We ran MACE-MPA-0 (machine-learned potential) on hexagonal cadmium gold antimonide (CdAuSb) [P63mc] (on the lattice of MgAuSb) and found that its stiffness matrix element C44 is 14.78 GPa and its ν (Hill average) is 0.447.

We ran DFT (PBEsol) on tetragonal BaMg2Ag3 intermetallic [P4/mmm] and found that its stiffness matrix element C44 is 27.10 GPa and its ν (Hill average) is 0.321.

When Fe4PtPd3 [P4/mmm] is calculated with EAM (force field), the stiffness matrix element C44 is 86.71 GPa, the ν (Hill average) is 0.360, the longitudinal sound speed in the polycrystalline material is 4.710 km/s, the vt (polycrystal) is 2.202 km/s and the ΘD (elastic) is 312.2 K.

When rhombohedral magnesium scandium oxide (Mg3Sc2O6) [R3m] is calculated with SevenNet-l3i5 (machine-learned potential), the stiffness matrix element C44 is 55.43 GPa, the ν (Hill average) is 0.316, the longitudinal sound speed in the polycrystalline material is 8.160 km/s, the vt (polycrystal) is 4.230 km/s and the ΘD (elastic) is 607.8 K.

We ran DFT (PBEsol) on cubic Sc3Zn intermetallic [Pm-3m] and found that its stiffness matrix element C44 is 43.72 GPa, its ν (Hill average) is 0.256, its longitudinal sound speed in the polycrystalline material is 5.285 km/s, its vt (polycrystal) is 3.028 km/s and its ΘD (elastic) is 366.7 K.

We ran PET-MAD-S 1.6 (machine-learned potential) on tetragonal palladium gold phosphide (Pd5AuP) [P4/mmm] and found that its stiffness matrix element C44 is 36.26 GPa, its ν (Hill average) is 0.360, its longitudinal sound speed in the polycrystalline material is 4.394 km/s, its vt (polycrystal) is 2.053 km/s and its ΘD (elastic) is 276.9 K.

When tetragonal Ni2CaGeSi [P4/nmm] (on the lattice of CaPt2GeSi) is calculated with MACE-MPA-0 (machine-learned potential), the stiffness matrix element C44 is 33.08 GPa, the ν (Hill average) is 0.242, the longitudinal sound speed in the polycrystalline material is 4.308 km/s, the vt (polycrystal) is 2.514 km/s and the ΘD (elastic) is 313.9 K.

When hexagonal Co3Pd intermetallic [P-6m2] is calculated with PET-OMat-S (machine-learned potential), the stiffness matrix element C44 is 69.32 GPa, the ν (Hill average) is 0.301, the longitudinal sound speed in the polycrystalline material is 5.455 km/s, the vt (polycrystal) is 2.909 km/s and the ΘD (elastic) is 420.9 K.

When tetragonal Ti8Pt intermetallic [I4/mmm] is calculated with SevenNet-0 (machine-learned potential) (remark: doubtful: it relaxed to a cell whose proportions differ from the given one's by over 8%), the stiffness matrix element C44 is 24.48 GPa, the ν (Hill average) is 0.437, the longitudinal sound speed in the polycrystalline material is 4.762 km/s, the vt (polycrystal) is 1.593 km/s and the ΘD (elastic) is 211.4 K.

When HfTiN [P4/nmm] (on the lattice of HfCrN) is calculated with PET-OMat-S (machine-learned potential), the stiffness matrix element C44 is 128.7 GPa, the ν (Hill average) is 0.299, the longitudinal sound speed in the polycrystalline material is 6.238 km/s, the vt (polycrystal) is 3.342 km/s and the ΘD (elastic) is 485.5 K.

When tetragonal zinc indium lead arsenide (ZnIn2PbAs4) [I-42m] is calculated with DFT (PBEsol), the stiffness matrix element C44 is 34.47 GPa, the ν (Hill average) is 0.298, the longitudinal sound speed in the polycrystalline material is 3.822 km/s, the vt (polycrystal) is 2.049 km/s and the ΘD (elastic) is 226.2 K.

We ran SevenNet-0 (machine-learned potential) on hexagonal SrIr3In2 intermetallic [P6/mmm] and found that its stiffness matrix element C44 is 26.67 GPa, its ν (Hill average) is 0.377, its longitudinal sound speed in the polycrystalline material is 3.675 km/s, its vt (polycrystal) is 1.631 km/s and its ΘD (elastic) is 199.2 K.

We ran PET-OMat-S (machine-learned potential) on MoCr2AlC2 [P63/mmc] and found that its stiffness matrix element C44 is 92.08 GPa, its ν (Hill average) is 0.265, its longitudinal sound speed in the polycrystalline material is 7.053 km/s, its vt (polycrystal) is 3.987 km/s and its ΘD (elastic) is 590.5 K.

We ran MACE-MPA-0 (machine-learned potential) on ZrSn2 [P6422] and found that its stiffness matrix element C44 is 43.92 GPa, its ν (Hill average) is 0.261, its longitudinal sound speed in the polycrystalline material is 4.517 km/s, its vt (polycrystal) is 2.568 km/s and its ΘD (elastic) is 297.5 K.

When hexagonal lithium niobium sulfide (LiNbS2) [P-6m2] is calculated with DFT (r2SCAN), the stiffness matrix element C44 is -0.57 GPa.

We ran MACE-MPA-0 (machine-learned potential) on Rh4As4Te3Se [R3] and found that its stiffness matrix element C44 is 73.14 GPa, its ν (Hill average) is 0.268, its longitudinal sound speed in the polycrystalline material is 5.004 km/s, its vt (polycrystal) is 2.819 km/s and its ΘD (elastic) is 344.9 K.

We ran SevenNet-0 (machine-learned potential) on tetragonal HfGeO4 [I-4m2] and found that its stiffness matrix element C44 is 47.81 GPa, its ν (Hill average) is 0.356, its longitudinal sound speed in the polycrystalline material is 5.910 km/s, its vt (polycrystal) is 2.795 km/s and its ΘD (elastic) is 401.7 K.

We ran rVV10 on cubic uranium silicide (USi3) [Pm-3m] and found that its stiffness matrix element C44 is 109.7 GPa, its ν (Hill average) is 0.195, its longitudinal sound speed in the polycrystalline material is 5.563 km/s, its vt (polycrystal) is 3.426 km/s and its ΘD (elastic) is 440.8 K.

We ran SevenNet-l3i5 (machine-learned potential) on Al4CN2S [I-42m] and found that its stiffness matrix element C44 is 102.4 GPa, its ν (Hill average) is 0.300, its longitudinal sound speed in the polycrystalline material is 9.167 km/s, its vt (polycrystal) is 4.897 km/s and its ΘD (elastic) is 697.6 K.

When hexagonal manganese aluminum germanide (Mn6AlGe) [P-6m2] is calculated with MACE-MPA-0 (machine-learned potential) (remark: not the ground state), the stiffness matrix element C44 is 42.73 GPa, the ν (Hill average) is 0.281, the longitudinal sound speed in the polycrystalline material is 4.747 km/s, the vt (polycrystal) is 2.621 km/s and the ΘD (elastic) is 380.0 K.

When tetragonal In4AsSb3 [I-42m] is calculated with DFT (PBEsol), the stiffness matrix element C44 is 28.38 GPa, the ν (Hill average) is 0.295, the empirically estimated Vickers hardness is 3.266 GPa, the longitudinal sound speed in the polycrystalline material is 3.625 km/s, the vt (polycrystal) is 1.954 km/s and the ΘD (elastic) is 202.6 K.

We ran MACE-MPA-0 (machine-learned potential) on tetragonal W2CoNiAl4 intermetallic [P4/mmm] and found that its stiffness matrix element C44 is 104.1 GPa, its ν (Hill average) is 0.347, its longitudinal sound speed in the polycrystalline material is 5.511 km/s, its vt (polycrystal) is 2.670 km/s and its ΘD (elastic) is 376.6 K.

We ran SevenNet-l3i5 (machine-learned potential) on Au4In3Sn2Sb [P3m1] and found that its stiffness matrix element C44 is 5.68 GPa, its ν (Hill average) is 0.454, its longitudinal sound speed in the polycrystalline material is 2.692 km/s, its vt (polycrystal) is 0.782 km/s and its ΘD (elastic) is 90.95 K.

We ran EAM (force field) on TaCu3 [P63/mmc] and found that its stiffness matrix element C44 is 39.54 GPa, its ν (Hill average) is 0.358, its longitudinal sound speed in the polycrystalline material is 4.549 km/s, its vt (polycrystal) is 2.138 km/s and its ΘD (elastic) is 308.7 K.